At the B3LYP-D4/C-PCM level, the first transition state for cleavage of the Al–O bond in the Al2O3 cluster model Al(OH)F(H2O)-OAl(OH)2(H2O) by HF2⁻ in aqueous solution (3 further explicit waters, etchant at 1 mol/L, a path on which the metal first binds the new group; at this point: Al-F forms) shows a length of the Al–O bond to the leaving group of 1.791 Å, a magnitude of the imaginary vibrational frequency of 91 cm⁻¹, an incipient Al–F bond length of 2.645 Å and an angle θ between the incipient bond and the bond to the leaving group (LG) of 80 °.